wurtzite aluminum nitride, Zn substitutional on Al, charge 0, spin 1/2, about C3v symmetry, nucleus: Al with 4 N at 1.87 to 1.90 Å, 1.9 Å from the atom with the most spin, mean of 3 alike | HSE (remark: the isotropic part lacks core polarization) | principal ²⁷Al hyperfine value (smallest in size) -21.8 MHz | principal ²⁷Al hyperfine value (middle in size) -24.5 MHz | principal ²⁷Al hyperfine value (largest in size) -25.1 MHz